DFT results

Mg3H4Si2O9 (P31m), sheet, 2 layers; SevenNet-l3i5+D3(BJ) (machine-learned potential); cleavage energy Ecl: 0.80 J m-2
TiMo3Te8 (Pmm2), Bi substituting for Te (site 3 of 4), 1 in 16; r²SCAN; mean density of states in a window of roughly ±0.4 eV centred on EF: 0.387 states/eV per atom
FeIr5(010) surface (Cm, no. 8), t_film = 4.1 Å; HSE; calculated electronic band gap: 0.00 eV
TaPd5Al4(101) surface (P4/mmm, no. 123), t_film = 11.6 Å; r²SCAN; surface energy per unit area: 1.93 J m-2
Ca4Co4BC3 (I4mm, no. 107); LDA (remark: doubtful: it includes the strain energy of another functional's geometry); energy of mixing ΔE_mix (reference states: CaCoC and CaCoB, both in space group P4/nmm): 2.834 meV atom⁻¹
RbAlS2 (C2/c, no. 15); PBEsol+D3; formation enthalpy: -1.51 eV/atom
ScSeCl, neutral vacant Sc site (VSc) in a sheet, 36-site supercell; HSE12; calculated electronic gap between occupied and empty levels: 1.280 eV; net spin magnetic moment per cell: 1 Bohr magnetons; maximum local spin moment: 0.453 Bohr magnetons
Ba2Sr2IrS6 (R32); GGA-PBEsol; 589 nm reflectivity: 26.52 %; index of refraction n for 589 nm light: 3.072; k (589 nm): 0.376; index of refraction n for 193 nm light: 1.918; k (193 nm): 1.692